Simulation summary

- MgPd4Ga3 in R-3m, rhombohedral: r²SCAN second-order elastic constant C11 213 GPa, second-order elastic constant C12 119 GPa, second-order elastic constant C13 96.5 GPa, second-order elastic constant C33 215 GPa, second-order elastic constant C44 31.5 GPa, second-order elastic constant C14 -13.0 GPa
- Nb2Ru in P-3m1, trigonal: r²SCAN spectral width of the hyperbolic regime 0.00 eV, average interband dielectric loss factor ε″ over the 800–2500 nm band 51
- Nb2Co21B6 in Fm-3m: r²SCAN magnetic moment on the niobium atom -0.24 Bohr magnetons, magnetic moment on the boron atom -0.08 Bohr magnetons
- Fe2RhPd in P4/mmm, tetragonal: r²SCAN interband part of Im ε(ω) at a photon energy of 3 eV 18, interband part of Im ε(ω) at a photon energy of 5 eV 5.9
- Ta5Ga13 in Cmmm, orthorhombic: r²SCAN volume-normalized absorption cross section of a small nanosphere in water (400–700 nm) 6.5 μm²/μm³, volume-normalized absorption cross section of a small nanosphere in water (700–1350 nm) 3.5 μm²/μm³
- Y4FeGa12 in Im-3m, cubic: r²SCAN L* 83, color coordinate a* 1, b* (CIELAB color) -1, CIELAB chroma 1
- SmDyNBrCl2 in C2/m, monoclinic: r²SCAN+rVV10 4p orbital population per Br atom (occupied states) 5.4, occupied Br 4p band centre relative to the VBM -2.37 eV, 3p orbital population per Cl atom (occupied states) 5.4, occupied Cl 3p band centre relative to the VBM -3.71 eV
- Sr2RhSnO6 in P2_1/c, monoclinic: r²SCAN closest Rh–O contact distance 1.99 Å, closest Sn–O contact distance 2.04 Å, closest Sr–O contact distance 2.50 Å
- NaMg2TcN4 in Pmn2_1, orthorhombic: r²SCAN mean Na Bader volume 8.5 Å3, mean Mg Bader volume 5.5 Å3, mean Tc Bader volume 11.9 Å3, mean N Bader volume 19.2 Å3
- K2PtS15 in Cc, monoclinic: r²SCAN+rVV10 convex hull distance ΔE_hull 15 meV per atom, energy of cohesion 3.35 eV per atom, crystal density 2.80 g/cc, spin-orbit-corrected formation energy per atom -0.339 eV per atom
- LaYNi2Ge2 in P-3m1, trigonal: r²SCAN 5d orbital population per La atom (occupied states) 2.1, La 5d-band center vs. EF (occupied states) -2.21 eV, 4f orbital population per La atom (occupied states) 0.2, La 4f-band center vs. EF (occupied states) -1.34 eV, 4d orbital population per Y atom (occupied states) 2.0, Y 4d-band center vs. EF (occupied states) -2.44 eV
- AsS2 in C2, monoclinic: r²SCAN+rVV10 shifted to the HSE06 gap refractive index at 589 nm normal to the ab plane 2.67, index of refraction along b at a wavelength of 589 nm 2.95, refractive index for 589 nm light polarised parallel to the a-axis 3.23